Simulation summary

Mg3La3Pt2Pd (P-62m)
functional: WC
density of states within about 0.2 eV of the Fermi energy: 0.751 states/eV per atom

Mg5TiIr6 (Immm), (001) surface, film 13.0 angstroms in thickness
functional: DFT (r2SCAN)
density of states within about 0.2 eV of the Fermi energy: 0.434 states/eV per atom